According to r2SCAN+rVV10, a surface O atom (bonded to H and Si, and to Hf of the adsorbate; level with the adsorbate-free surface's top heavy atom) beside the adsorbed product of the step O-Hf(C5H5)(NMe2)2* → O-Hf(C5H5)(NMeCH2)* + HNMe2 (earlier: HfCp(NMe2)3 binds at O-H and loses NMe2 as HNMe2) on α-cristobalite SiO2(101) slab with single (Q3) silanols at a coverage of 4.9 nm⁻² (adsorbed at an areal density of 0.61/nm²) (remark: the product may have lower forms) has a r(O-H) of 0.97 Å, a r(O-Si) of 1.68 Å and a surface–adsorbate O–Hf bond length of 2.35 Å.

According to r2SCAN+rVV10, a surface O atom (bonded to H and 2 Al, and to Ti of the adsorbate; donating 2 H bonds to O; level with the adsorbate-free surface's top heavy atom; one of 3 alike) beside intact adsorbed TiBr4 on hydroxylated α-Al2O3 (0001) facet with bridge-bonded OH at a surface concentration of 15.3/nm² (adsorbed at an areal density of 0.73/nm²) has a r(O-H) of 0.98 Å, a smallest bonded O–Al distance of 1.90 Å, a maximum O–Al bond length of 1.99 Å, a surface–adsorbate O–Ti bond length of 2.17 Å and a H···O length of the shortest donated hydrogen bond of 2.02 Å.